First-principles data

clean C54-TiSi$_2$(001), tricarbonyl(trimethylenemethane)ruthenium adsorbed on a full inhibitor layer of bis(dimethylamino)dimethylsilane (bound by SiMe2(NMe2)2 → SiC4H12N* + C2H6N*; 1.3 per nm²), less one molecule per cell,, 1.57 nm² cell, gas at 10 Pa / transition-state theory on rev-vdW-DF2//r2SCAN+rVV10 (remark: not checked against measurements; the slab has a lower form; with estimated vibrations) / lg θ$_{eq}$ for molecular adsorption at 250 °C, with no reactions considered 0.0